Task: estimate the r2SCAN with semicore states result for an O atom (bonded to 1 In, 1 Ga and 2 Zn at 1.88 to 2.23 Å) in a-InGaZnO₄ model prepared by cooling at 3 K/ps (sample 1, generated by quenching, no defect introduced) (remark: such values missed their lab check; a learned potential made the glass).
Answer: C_Q (e²qQ/h) of ¹⁷O -2.30 MHz